## 4H-carborundum, missing C atom (V_C), 4H polytype, charge -1, spin 1/2, on the quasi-cubic site of C, about Cs symmetry, nucleus: C with 4 Si at 1.87 to 1.95 Å, 3.54 Å from the atom with the most spin, mean of 2 alike
r2SCAN on HSE06 geometries results
atomic spin population (Voronoi partitioning): 0.031 electrons

## cubic In3AlAs4 (space group P-43m), Al-site Zn (Zn_Al), chemically ordered alloy
DFT-HSE06 results
r_min(Zn–As), charge state q = -1: 2.47 Å
displacement of Zn from the lattice site in charge state -1: 0.01 Å

## gas-phase reaction SiCl(CH3)3 + Si(NH2)(OSiH3)3 → Si(CH3)3(NH2) + SiCl(OSiH3)3, second reactant: a molecular model of an amino group on oxide; surface modeled: silicon oxynitride
CCSD(T)//ωB97X-D3(BJ) results
remark: not checked against measurements
reaction enthalpy ΔHr (298 K): 24.8 kJ/mol

## O-vacancy defect in a-In-Ga-Zn-O of metal composition In:Ga:Zn = 2:3:1 (atomic), Fermi level at the conduction band edge, relative to ½O2
DFT-r2SCAN results
remark: a learned potential made the glass; not checked against measurements; some of its traps are shallow in r2SCAN, and may ionise in a larger cell
formation energy standard deviation among defect sites, charge 0: 0.45 eV

## bare Co(0001) surface, ordered monolayer of the thiol C4H10S (R-SH → RS* + ½ H2, R = butyl), surface density 3.81 molecules per nm², 1 in each cell
optB88-vdW on rev-vdW-DF2 geometries results
remark: not checked against measurements
SAM formation energy per molecule vs the unfunctionalized surface and gas-phase precursor (negative if exothermic): -2.02 eV

## bare Si(100) in the p(2×2) buckled-dimer reconstruction, surface Si atom (bonded to 3 Si, and to Si of the adsorbate; 0.4 Å below the adsorbate-free surface's top heavy atom) beside reacted SiH2I2 (split into H2ISi (on Si) and I (on Si)), adsorbate coverage of 0.85 per nm²
PBEsol ΔSCF on r2SCAN+rVV10 geometries results
remark: its lab check passed, but had no case like this; other products may be lower
Si 2p3/2 binding energy (referenced to the vacuum level of the adsorbate-free surface, calibrated to one measured line): 104.70 eV
Si 2p3/2 core-level shift with respect to the substrate line: 0.36 eV

## Si DB with two Si and one O nearest neighbours near the interface of Si(001)/SiO2/HfO2:Al, depth 0.6 Å in the Si, upper (001) face against SiO2, interface 1
DFT-HSE06 results
remark: one site in one model; this method failed its lab check
Hubbard U of the defect level, U_eff, with q = 0 as the middle charge state: 0.89 eV

## bare W(100), one impact of a neutral 8 eV He atom, incident along the normal, on a line that passes 0.42 Å from W at the top and 1.76 Å from W 1.5 Å below the top, slab at 0 K, depths below the host's highest atom, negative above it
r2SCAN molecular dynamics results
remark: one trajectory, not a mean
E_kin of the projectile at 0.7 fs: 7.98 eV
E_kin of the projectile at 4 fs: 7.91 eV
E_kin of the projectile at 7.3 fs: 7.76 eV
E_kin of the projectile at 10.7 fs: 6.52 eV
E_kin of the projectile at 13.7 fs: 0.66 eV
E_kin of the projectile at 16.4 fs: 4.76 eV